Computed values

PBEsol predicts that AuAg3In2 (P-6m2, No. 187) (pressure: 4 GPa) has a computed band gap of 0.00 eV. PBE predicts that MnGeN2 (P3m1) (remark: not the ground state; doubtful) has a density of states within about 0.2 eV of the Fermi level of 0.537 states/eV per atom and a spin polarisation near the Fermi level of -33.66 %. rigid-ion Morse (force field) predicts that MgCo4O5 (I-4m2, No. 119) has a shear modulus (Hill average) of 32.29 GPa, a Young's modulus (Hill average) of 88.84 GPa, an elastic constant C11 of 183.7 GPa, an elastic constant C12 of 62.45 GPa, an elastic constant C13 of 110.9 GPa and an elastic constant C33 of 134.9 GPa. PBEsol gives AgCd2AlS4 (Pmn21, No. 31) a hole mass (harmonic mean over directions) of 0.544 m_e. PBEsol predicts that MgSiCSe (R3m, No. 160) (in the unit cell of MgGeCSe) (remark: doubtful: the gap is so narrow that the bands may be crossed or inverted) has a computed band gap of 0.04 eV. LDA gives ReSSe (P63mc, No. 186) (remark: doubtful: it includes the strain energy of another functional's geometry) a formation energy of -0.31 eV/atom. PBE predicts that LuYO3 (P3m1) has a hole mass (harmonic mean over directions) of 0.904 m_e. SevenNet-0 (machine-learned potential) gives W7Re (C2/m) a shear modulus (Hill average) of 35.33 GPa, a Young's modulus (Hill average) of 102.1 GPa, a Poisson's ratio (Hill average) of 0.445, a longitudinal speed of sound in a polycrystal of 4.323 km/s, a transverse speed of sound in a polycrystal of 1.363 km/s and an elastic Debye temperature of 183.1 K. PBE predicts that a sheet of MnGaAlS4 (+3% uniaxial strain in its plane, at right angles to a shortest lattice vector) (remark: doubtful) has a work function of 3.70 eV. PBE predicts that Mg4ZrN4 (P-43m, No. 215) (+0.5% equibiaxial strain in (001)) has a static dielectric constant of 12.4. PW91 predicts that a sheet of Ge2BiSb3Te8 (+1.5% biaxial strain in its plane) has a computed band gap of 0.18 eV. PET-MAD-S 1.6 (machine-learned potential) gives CoNiB2 (Amm2, No. 38) (-3% equibiaxial strain in (001)) an energy relative to the unstrained cell of 18.80 meV/atom and a mean in-plane stress, positive in tension of -13.52 GPa. HSE06+D3(BJ) gives a 2D slab of InGaSe2 (both in-plane lattice constants changed by +1.5%) (remark: doubtful) an electron affinity of 4.04 eV. LDA predicts that SbAuNAs (R3m) (at 3 GPa) has a density of states at the Fermi level of 0.373 states/eV per atom and a mean Fermi velocity of 4.663 10⁵ m/s. LDA gives Ti3Rh5 (Pbam, No. 55) ([100]–[001] shear strain: +1.12%) a density of states within about 0.4 eV of the Fermi level of 0.523 states/eV per atom. HSE06 predicts that a sheet of GeSnS2Se2 (on the lattice of ZrSnS2Se2) has a computed band gap of 1.07 eV. r²SCAN gives SnGe3S4 (C2/m) (-2% biaxial strain in the (001) plane) a volume of 20.6 Å³/atom. r²SCAN+D3(BJ) predicts that GeSiAs2O (Cc, No. 9) has a hole mass (harmonic mean over directions) of 0.524 m_e. PBE gives Al3As2Sb (I-4m2, No. 119) a formation energy of -0.35 eV/atom. HSE06@PBE gives Ca2HfO4 (Pbam, No. 55) a computed smallest direct gap of 5.647 eV. PBEsol predicts that RuFeS4 (P2/m, No. 10) (+1% equibiaxial strain in (010)) has an energy relative to the unstrained cell of 2.919 meV/atom and a mean in-plane stress, positive in tension of 3.439 GPa. PBEsol predicts that TaC (P63mc) has a formation energy of -0.03 eV/atom. Experimentally, TaC (Fm-3m) has a formation enthalpy of -143.6 kJ/mol (298 K). rev-vdW-DF2 gives Mo2SSe3 (Pmn21) (-0.8% biaxial strain in the (001) plane) a volume of 19.7 Å³/atom. PBEsol predicts that Al3P2As (C2221, No. 20) has a formation energy of -0.52 eV/atom.